PtNiZn3 (space group C2/c); hybrid DFT (HSE06) (remark: doubtful: it includes the strain energy of another functional's geometry); E$_{form}$ -0.4 eV atom⁻¹
MgV$_{2}$HfO$_{6}$ (space group No. 146), neutral O vacancy (site 1 of 2), simulation box of 40 atoms; HSEsol; calculated energy gap between occupied and unoccupied states 0.927 eV; M$_{tot}$ per cell 16 μ_B; max. atomic spin moment m$_{s}$ 1.696 μ_B